First-principles data

At the Meep, on r2SCAN level, HfAsTe in Immm, #71 shows a wire-grid extinction ratio at 365 nm of 36.5 dB and a wire-grid transmittance at 365 nm of 63 %.

According to Meep, on r2SCAN with the gap of HSE06, Sc₃ZrRh₄AsTe₃ in P4̄3m, #215 (gap: HSE06, wavelength: 365, period: 100, width: 30, height: 150) has a wire-grid extinction ratio at 365 nm of 40.1 dB and a wire-grid transmittance at 365 nm of 62 %.

According to Meep, on r2SCAN, La₆Al₁₄Sn₁₈Ge₂Sb₁₉ in P3̄m1, #164 has a wire-grid extinction ratio at 365 nm of 56.4 dB and a wire-grid transmittance at 365 nm of 59 %.

According to Meep, on r2SCAN, Ca4Tb2Pb2CO in P4/mmm has a wire-grid extinction ratio at 365 nm of 33.2 dB and a wire-grid transmittance at 365 nm of 64 %.

According to Meep, on r2SCAN+rVV10 with the gap of HSE06, ordered Bi₂Se₂.₅S₀.₅ in P2₁/m, #11 has a wire-grid extinction ratio at 365 nm of 48.7 dB and a wire-grid transmittance at 365 nm of 59 %.

According to Meep, on r2SCAN+U, RhVO4 in P2/c has a wire-grid extinction ratio at 365 nm of 19.7 dB and a wire-grid transmittance at 365 nm of 69 %.

At the Meep, on r2SCAN with the gap of HSE06 level, Bi₂TeS₂ in Pnma, #62 shows a wire-grid extinction ratio at 365 nm of 47.7 dB and a wire-grid transmittance at 365 nm of 60 %.

According to Meep, on r2SCAN, ScCuSn in F4̄3m, #216 has a wire-grid extinction ratio at 365 nm of 32.1 dB and a wire-grid transmittance at 365 nm of 65 %.

At the Meep, on r2SCAN+U level, Zr₂TiO₃ in P6̄2m, #189 shows a wire-grid extinction ratio at 365 nm of 24.6 dB and a wire-grid transmittance at 365 nm of 66 %.

At the Meep, on r2SCAN level, Sn₅SiO₃ in P2₁, #4 shows a wire-grid extinction ratio at 365 nm of 31.9 dB and a wire-grid transmittance at 365 nm of 65 %.

According to Meep, on r2SCAN, TaGeAs in P4/nmm has a wire-grid extinction ratio at 365 nm of 55.5 dB and a wire-grid transmittance at 365 nm of 58 %.

According to Meep, on PBEsol, LiYSi in P6₃/mmc, #194 (gap: HSE06, wavelength: 365, period: 100, width: 30, height: 150) has a wire-grid extinction ratio at 365 nm of 23.0 dB and a wire-grid transmittance at 365 nm of 66 %.

At the Meep, on r2SCAN+U with the gap of HSE06 level, NiPt3O6 in Pbam shows a wire-grid extinction ratio at 365 nm of 22.6 dB and a wire-grid transmittance at 365 nm of 69 %.

At the Meep, on r2SCAN level, Cu2IrO5 in C2/c shows a wire-grid extinction ratio at 365 nm of 10.1 dB and a wire-grid transmittance at 365 nm of 62 %.

According to Meep, on r2SCAN+rVV10, ordered GeSb₀.₅As₁.₅ in P3m1, #156 has a wire-grid extinction ratio at 365 nm of 59.0 dB and a wire-grid transmittance at 365 nm of 57 %.

According to Meep, on r2SCAN+U, FePt₁₂O₁₆ in Fm3̄, #202 has a wire-grid extinction ratio at 365 nm of 18.0 dB and a wire-grid transmittance at 365 nm of 67 %.

At the Meep, on r2SCAN+U with the gap of HSE06 level, LaRhWO₆ in C2/m, #12 shows a wire-grid extinction ratio at 365 nm of 3.0 dB and a wire-grid transmittance at 365 nm of 92 %.

At the Meep, on r2SCAN+U with the gap of HSE06 level, Rh₂WO₆ in P312, #149 shows a wire-grid extinction ratio at 365 nm of 23.3 dB and a wire-grid transmittance at 365 nm of 68 %.

According to Meep, on r2SCAN with the gap of HSE06, Hf₂TiIr₃BiSb₂ in I4̄m2, #119 has a wire-grid extinction ratio at 365 nm of 53.6 dB and a wire-grid transmittance at 365 nm of 57 %.

According to Meep, on r2SCAN, Ta5W8Cu in P4/mmm has a wire-grid extinction ratio at 365 nm of 37.6 dB and a wire-grid transmittance at 365 nm of 64 %.

At the Meep, on r2SCAN+rVV10 level, Ta₃W₄GeSi₁₃ in C2, #5 shows a wire-grid extinction ratio at 365 nm of 53.2 dB and a wire-grid transmittance at 365 nm of 55 %.

According to Meep, on r2SCAN, HfRhBi in P6₃mc, #186 has a wire-grid extinction ratio at 365 nm of 37.5 dB and a wire-grid transmittance at 365 nm of 64 %.

At the Meep, on r2SCAN+rVV10 with the gap of HSE06 level, Hf2Pt2InSb in I-42d shows a wire-grid extinction ratio at 365 nm of 50.1 dB and a wire-grid transmittance at 365 nm of 59 %.

According to Meep, on r2SCAN, ScHf4N4 in I4/m has a wire-grid extinction ratio at 365 nm of 14.7 dB and a wire-grid transmittance at 365 nm of 59 %.